DFT results

| crystal | symmetry | case | theory | Bader charge of the B atom in charge state +3 [e] | Bader charge of the B atom in charge state +1 [e] |
|---|---|---|---|---|---|
| BiSbTe3 | P2/m | interstitial B, an ordered alloy | r2SCAN+rVV10 | -0.07 | -0.09 |